Calculations on CoPtF6 (P-31c) with r2SCAN meta-GGA yield a largest spin moment on one atom of 2.678 μB.
Calculations on a neutral vacant O site (4-fold site) in orthorhombic BiFeO₄ (Cmmm, no. 65) (24-atom supercell, referenced to the pure elements) with OFR2 (remark: doubtful: it includes the strain energy of another functional's geometry) yield a formation energy of 0.34 eV.
With r2SCAN meta-GGA, we obtain for a (110) slab of tetragonal Ga₅CuTi₄ (P4/m, no. 83) (8.8 Å thick film) a surface energy of 2.11 J/m2.
Calculations on a free-standing 2D crystal of monoclinic CoSeBr (C2/m, no. 12) (1-layer slab) with rVV10 yield a formation energy of -0.38 eV/atom.
With DFT (PBEsol), we obtain for Sc2Al4As5Se (C2) a volume of 19.0 Å³/atom.
Calculations on Hf substituting for Nb in NbTe5 (Cmcm) (1 in 6) with TM (remark: doubtful: the cells may differ in a second way, such as a distortion that only some of them made, so their differences needn't come from the stated change) yield a density of states within about 0.4 eV of the Fermi level of 0.367 states/eV per atom.
Calculations on the (001) surface of Co2Al3 (I4/mmm) (14.1 Å film) with r2SCAN meta-GGA yield a net magnetic moment of 0.26 μB/atom.
Calculations on a (010) slab of monoclinic Ga₃InN₃As (Cm, no. 8) (5.2 Å thick film) with optB88-vdW yield an electron affinity of 4.95 eV.
With HSE06 hybrid DFT, we obtain for substitutional Al on the Ti site in hexagonal Ti₃Se₄ (P6₃/m, no. 176) (substitution level 1/12) (remark: doubtful: it includes the strain energy of another functional's geometry) a substitution energy of 1.90 eV.
With r2SCAN meta-GGA, we obtain for the (100) surface of Rb2HOBr (P21/m) (13.1 Å film) a surface energy of 0.19 J/m2.
With r2SCAN meta-GGA, we obtain for rhombohedral CuNiCo₅ (R3m, no. 160) a net magnetic moment of 1.41 μB/atom.
Calculations on In substituting for Re in Nb2WReSe8 (Pmm2) (1 in 4) with HSE06+D3(BJ) (remark: doubtful: the cell isn't fully relaxed) yield a density of states within about 0.4 eV of the Fermi level of 0.179 states/eV per atom, a spin polarisation near the Fermi level of -44.71 %, a net spin moment of the cell of 6.01 μB and a largest spin moment on one atom of 0.568 μB.
Calculations on Si substituting for Te in hexagonal GaTe (P63/mmc) (6.25% Si) with rVV10 yield a density of states within about 0.4 eV of the Fermi level of 0.108 states/eV per atom.
With MS1, we obtain for a (001) slab of lakargiite (ZrCaO₃) (11.1 Å thick film) an electron affinity of 1.52 eV.
Calculations on As substituting for Se (site 3 of 4) in Hf3TiSe8 (P2/m) (4.17% As) with r2SCAN+D3(BJ) yield a lattice constant a of 8.851 Å, a lattice constant b of 3.697 Å, a lattice constant c of 8.853 Å, a mean distance from the doped site to its 3 nearest neighbours of 2.629 Å and a change in volume per atom of -1.295 %.
Calculations on a (100) slab of orthorhombic WP₂ (Cmc2₁, no. 36) (6.3 Å thick film) with HISS (remark: doubtful: it includes the strain energy of another functional's geometry) yield a surface energy of 2.86 J/m2.
Calculations on rhombohedral PbRu₈B₉ (R3m, no. 160) (widely separated impurity pair) with vdW-DF3-opt1 yield a density of states within about 0.4 eV of the Fermi level of 0.321 states/eV per atom.
With HSE06+D3(BJ), we obtain for substitutional Ga on the Mo site in orthorhombic Mo₂WTaSe₈ (Imm2, no. 44) (substitution level 1/4) (remark: doubtful: the cells may differ in a second way, such as a distortion that only some of them made, so their differences needn't come from the stated change) a density of states within about 0.4 eV of the Fermi level of 0.289 states/eV per atom.
With DFT (PBEsol), we obtain for a (100) slab of tetragonal Fe₂GdB₂ (I4/mmm, no. 139) (5.4 Å thick film) a mean distance to the nearest neighbour of 2.089 Å, a distance between the film's outermost nuclei of 3.678 Å and a shortest distance between two atoms of 1.798 Å.
Calculations on a (010) slab of monoclinic Bi₂SnAu₂ (P2₁/m, no. 11) (6.5 Å thick film) with r2SCAN+SOC (remark: doubtful) yield a density of states within about 0.2 eV of the Fermi level of 0.359 states/eV per atom.
With PET-OMAD-S (machine-learned potential), we obtain for a neutral vacant Ir site in tetragonal PdPt₆Ir (P4/mmm, no. 123) (32-atom supercell, referenced to the pure elements) a formation energy of 0.50 eV.
Calculations on a (001) slab of orthorhombic TlNa₄I₅ (Immm, no. 71) (11.5 Å thick film) with DFT (PBEsol) yield an ionization energy of 4.92 eV.
With LDA (VWN), we obtain for Mg4Nb4FeRu3Ni4 (P-43m) (remark: doubtful: it includes the strain energy of another functional's geometry) an energy of mixing from MgNbRuNi and MgNbFeNi in the F-43m structure of 1.836 meV/atom.
Calculations on the (100) surface of CaCoNiSi2 (I-4m2) (5.8 Å film) with HSE06 hybrid DFT yield a work function of 3.93 eV.
With HSE03+SOC, we obtain for a (110) slab of cubic Al₂NiRh (Fm3̄m, no. 225) (4.1 Å thick film) a calculated band gap of 0.00 eV.
With r2SCAN-L, we obtain for neutral C in an interstitial position in rhombohedral Rh₃Ti₄ (R3̄, no. 148) (Rh-rich limit, 28-atom supercell) (remark: doubtful: it includes the strain energy of another functional's geometry) a formation energy of -0.20 eV.
Calculations on a neutral Nb-on-vanadium antisite in tetragonal VNb₃Ta₄ (P4/mmm, no. 123) (32-atom supercell, referenced to the pure elements) with r2SCAN meta-GGA yield a formation energy of 0.01 eV.
With r2SCAN meta-GGA, we obtain for substitutional Al on the B site in orthorhombic NiW₂B₂ (Immm, no. 71) (substitution level 1/14) a density of states within about 0.4 eV of the Fermi level of 0.309 states/eV per atom.
Calculations on a neutral Al-on-Au antisite in tetragonal AlAgAu₂ (P4/mmm, no. 123) (32-atom supercell) with r2SCAN+SOC yield a density of states within about 0.4 eV of the Fermi level of 0.269 states/eV per atom.
Calculations on Sb4ScBi3Se6Te6 (Pm) with r2SCAN+D3(BJ) yield a formation energy of -0.45 eV/atom.
With r2SCAN meta-GGA, we obtain for a neutral Pt-on-In antisite in SrPt2ZnIn (I-4m2) (25-atom cell) a density of states within about 0.4 eV of the Fermi level of 0.407 states/eV per atom.
Calculations on substitutional Ir on the Cd site in tetragonal CdAs₂ (I4₁22, no. 98) (substitution level 1/8) with DFT-LDA (remark: doubtful: it includes the strain energy of another functional's geometry) yield a substitution energy of 1.88 eV.